Computed values

Task: estimate the r²SCAN+D3(BJ) result for tantalum tungsten sulfide (TaW2S6) (space group Cm, monoclinic).
Answer: a-axis lattice constant 12.29 Å, unit cell dimension b 3.228 Å, lattice parameter c 9.612 Å, D_calc 7.477 g/cm³, average nearest-neighbor distance 2.410 Å and lattice angle β of the conventional cell 120.3 °

Task: estimate the r2SCAN result for lanthanum gold zinc silicide (LaAuZn2Si) (space group C2, monoclinic).
Answer: a-axis lattice constant 6.048 Å, unit cell dimension b 10.58 Å and lattice parameter c 4.266 Å

Task: estimate the r2SCAN result for a molybdenum-for-vanadium substitution in hafnium niobium vanadium carbide (Hf2Nb2VC5) (space group R3m, rhombohedral) (site fraction 1/4).
Answer: a-axis lattice constant 3.186 Å, lattice parameter c 38.69 Å, avg. dopant–NN distance (6 neighbors) 2.205 Å and ΔV_atom/V_atom 0.668 %

Task: estimate the r2SCAN result for a gold-for-copper substitution (site 1 of 3) in Mg-Y-Cu compound Mg2YCu9 (space group R-3m, rhombohedral) (11.1% Au-doped).
Answer: a-axis lattice constant 4.969 Å, lattice parameter c 25.01 Å, avg. dopant–NN distance (6 neighbors) 2.594 Å and ΔV_atom/V_atom 4.261 %

Q: What does r2SCAN give for Ni substituting for Ir (4-fold site) in La2AgIr3Ge4 (space group C222) (1 in 9)?
A: The a-axis lattice constant is 6.173 Å, the unit cell dimension b is 6.177 Å, the lattice parameter c is 10.09 Å, the avg. dopant–NN distance (4 neighbors) is 2.549 Å and the ΔV_atom/V_atom is -0.361 %.

Q: What does HSE06 give for Se substituting for O in RbLiO (space group Pnma) (1 in 8)?
A: The a-axis lattice constant is 6.754 Å, the unit cell dimension b is 3.585 Å, the lattice parameter c is 9.340 Å, the avg. dopant–NN distance (3 neighbors) is 2.449 Å and the ΔV_atom/V_atom is 10.56 %.

Q: What does r2SCAN give for a vanadium-for-silver substitution in silver aluminum oxide (AgAlO2) (space group Pna21, orthorhombic) (site fraction 1/8)?
A: The a-axis lattice constant is 5.361 Å, the unit cell dimension b is 7.013 Å, the lattice parameter c is 5.377 Å, the avg. dopant–NN distance (4 neighbors) is 2.200 Å and the ΔV_atom/V_atom is -0.762 %.

Task: estimate the HSE06 result for FrNa2AsS4 (space group I-42m, tetragonal).
Answer: a-axis lattice constant 7.242 Å and lattice parameter c 8.993 Å

Q: What does r2SCAN give for Zn substituting for Ni in Rh3Ni (space group Pm-3m) (1 in 8)?
A: The a-axis lattice constant is 3.751 Å, the avg. dopant–NN distance (12 neighbors) is 2.678 Å and the ΔV_atom/V_atom is 0.499 %.

Task: estimate the r2SCAN result for S substituting for Te in La5InTe4 (space group I4/m) (1 in 16).
Answer: a-axis lattice constant 10.28 Å, lattice parameter c 6.484 Å, avg. dopant–NN distance (6 neighbors) 3.076 Å and ΔV_atom/V_atom -1.384 %

Q: What does r2SCAN give for Hf substituting for Bi in SrBi2O6 (space group P-31m) (1 in 6)?
A: The a-axis lattice constant is 5.583 Å, the lattice parameter c is 5.308 Å and the ΔV_atom/V_atom is -0.655 %.

Task: estimate the r²SCAN+D3(BJ) result for BSF (space group Amm2, orthorhombic).
Answer: a-axis lattice constant 2.974 Å, unit cell dimension b 6.373 Å and lattice parameter c 5.462 Å

Task: estimate the r2SCAN result for an aluminum-for-cadmium substitution in ordered Cd0.5Hg0.5Se0.5Te0.5 (space group P-4m2, tetragonal) (site fraction 1/8).
Answer: a-axis lattice constant 4.507 Å, lattice parameter c 12.66 Å, avg. dopant–NN distance (4 neighbors) 2.549 Å and ΔV_atom/V_atom -0.201 %

Q: What does r²SCAN+rVV10 give for S substituting for Se (site 1 of 4) in Sc2GeSe4 (space group R3m) (1 in 16)?
A: The a-axis lattice constant is 3.800 Å, the lattice parameter c is 40.56 Å, the avg. dopant–NN distance (3 neighbors) is 2.480 Å and the ΔV_atom/V_atom is -0.856 %.

Q: What does r2SCAN give for an indium-for-aluminum substitution (site 2 of 4) in Ti-W-Pt-Al compound TiWPt2Al4 (space group Pmm2, orthorhombic) (site fraction 1/16)?
A: The a-axis lattice constant is 3.887 Å, the unit cell dimension b is 4.031 Å, the lattice parameter c is 7.848 Å, the avg. dopant–NN distance (12 neighbors) is 2.835 Å and the ΔV_atom/V_atom is 1.422 %.

Q: What does r2SCAN give for Sc5SiS4 (space group I4/m, tetragonal)?
A: The a-axis lattice constant is 8.336 Å, the lattice parameter c is 5.265 Å, the D_calc is 3.459 g/cm³, the average nearest-neighbor distance is 2.611 Å and the min. internuclear distance is 2.603 Å.

Q: What does HSE06 give for a bromine-for-chlorine substitution (site 2 of 3) in rubidium chloride (RbCl3) (space group P-1, triclinic) (site fraction 1/18) (remark: doubtful: two programs disagree under PBEsol)?
A: The a-axis lattice constant is 6.255 Å, the unit cell dimension b is 7.256 Å, the lattice parameter c is 8.692 Å and the ΔV_atom/V_atom is 1.925 %.

Task: estimate the r2SCAN result for an indium-for-mercury substitution (site 1 of 5) in magnesium mercury telluride (Mg2Hg5Te7) (space group Cm, monoclinic) (site fraction 1/15).
Answer: a-axis lattice constant 8.094 Å, unit cell dimension b 4.673 Å, lattice parameter c 26.32 Å, avg. dopant–NN distance (4 neighbors) 2.842 Å and ΔV_atom/V_atom 0.995 %

Q: What does r2SCAN give for Au substituting for Ag in Ti2AgAl3 (space group C2/m) (1 in 6)?
A: The a-axis lattice constant is 3.947 Å, the unit cell dimension b is 12.42 Å, the lattice parameter c is 3.921 Å, the avg. dopant–NN distance (12 neighbors) is 2.834 Å and the ΔV_atom/V_atom is -0.152 %.

Task: estimate the r2SCAN result for an indium-for-gallium substitution (site 3 of 3) in Ga5AlN5As (space group P3, trigonal) (20% In-doped).
Answer: a-axis lattice constant 5.815 Å, lattice parameter c 5.477 Å, avg. dopant–NN distance (4 neighbors) 2.198 Å and ΔV_atom/V_atom 4.965 %

Task: estimate the r2SCAN result for tin silicide (Sn3Si4) (space group C2/m, monoclinic).
Answer: a-axis lattice constant 7.270 Å, unit cell dimension b 4.197 Å and lattice parameter c 24.13 Å

Q: What does r2SCAN give for the Hf-Ni-Sn compound Hf2Ni9Sn (space group P4/mmm, tetragonal)?
A: The a-axis lattice constant is 3.695 Å and the lattice parameter c is 11.04 Å.

Task: estimate the r2SCAN result for rubidium vanadium nitride (RbVN2) (space group Fd-3m, cubic).
Answer: a-axis lattice constant 8.242 Å

Task: estimate the r2SCAN result for Ge substituting for Si in Nb5Si3 (space group P63/mcm) (1 in 12).
Answer: a-axis lattice constant 7.548 Å, lattice parameter c 5.268 Å and ΔV_atom/V_atom 0.366 %

Task: estimate the r²SCAN+D3(BJ) result for TaNb2ReS8 (space group Imm2).
Answer: a-axis lattice constant 3.268 Å, unit cell dimension b 24.18 Å and lattice parameter c 5.660 Å

Q: What does r2SCAN give for In substituting for Zn (site 3 of 4) in Zn6SSe5 (space group Pmm2) (1 in 24)?
A: The a-axis lattice constant is 3.990 Å, the unit cell dimension b is 12.03 Å, the lattice parameter c is 5.647 Å, the avg. dopant–NN distance (4 neighbors) is 2.691 Å and the ΔV_atom/V_atom is 1.882 %.

Task: estimate the HSE06 result for Rb2ZnAsH (space group P21/m, monoclinic).
Answer: a-axis lattice constant 7.239 Å, unit cell dimension b 4.235 Å and lattice parameter c 10.10 Å

Task: estimate the r2SCAN result for the Ta-Ru-Ni-Sn compound Ta2RuNiSn2 (space group I-42d, tetragonal).
Answer: a-axis lattice constant 6.082 Å and lattice parameter c 12.12 Å

Task: estimate the r2SCAN result for a chromium-for-copper substitution in chalcopyrite CuGaSe2 (space group I-42d, tetragonal) (site fraction 1/8).
Answer: a-axis lattice constant 5.641 Å, lattice parameter c 11.13 Å, avg. dopant–NN distance (4 neighbors) 2.528 Å and ΔV_atom/V_atom 1.492 %

Task: estimate the r2SCAN result for a phosphorus-for-carbon substitution (site 2 of 2) in tungsten carbide (W4C3) (space group I4/mmm, tetragonal) (site fraction 1/15).
Answer: a-axis lattice constant 4.360 Å, lattice parameter c 8.531 Å, avg. dopant–NN distance (6 neighbors) 2.387 Å and ΔV_atom/V_atom 2.609 %

Q: What does r2SCAN give for the Zr-Ni-In compound ZrNi2In5 (space group C2/m, monoclinic)?
A: The a-axis lattice constant is 6.137 Å, the unit cell dimension b is 6.134 Å and the lattice parameter c is 8.510 Å.

Task: estimate the r2SCAN result for a cadmium-for-sodium substitution in sodium silver indium telluride (NaAgIn2Te4) (space group I-4, tetragonal) (site fraction 1/4).
Answer: a-axis lattice constant 6.703 Å, lattice parameter c 12.91 Å, avg. dopant–NN distance (4 neighbors) 2.891 Å and ΔV_atom/V_atom 0.188 %